Computed values

Formula	Symmetry	System	Theory	Remark	Total (electronic + ionic) dielectric constant	observed
MgTe	P42/mnm	at 1.5 GPa	DFT (LDA)	-	7.5	MgTe (β, wurtzite, P63mc) at ambient pressure: static permittivity 6.1
tetragonal K2CdSiTe4	I-42m, tetragonal	sheared by +2.4% between the [110] and [001] axes	DFT-r2SCAN	-	9.6	-
orthorhombic Ba2Sc2Ag2Te5Se	Amm2, orthorhombic	-	DFT-PBEsol	doubtful	25.9	-
Y6WO12	R-3	+1.5% biaxial strain in the (11-20) plane	DFT-r2SCAN	-	24.1	-
orthorhombic Cs2PtS2	Immm, orthorhombic	-	DFT-PBEsol	-	9.9	-
monoclinic K4Pb2S2TeSe	Pm, monoclinic	-	DFT-PBEsol	-	10.1	-
monoclinic SrZnSeO5	C2/c, monoclinic	-	r²SCAN+D3(BJ)-ATM	-	16.2	-
orthorhombic Na2H4O2BrI	Pmm2, orthorhombic	-	r²SCAN+D3(BJ)-ATM	-	5.0	-
triclinic KGaGeSe3S	P1, triclinic	-	DFT-PBEsol	-	8.7	-
trigonal KPtO6I	P312, trigonal	biaxial ε∥ = +1.5%, (11-20) plane	DFT-PBEsol	-	7.5	-
ZrGeO4	Cmmm	-	DFT-PBEsol	-	24.4	-
MgCdO2	I-42d	-	DFT-PBEsol	doubtful	8.5	-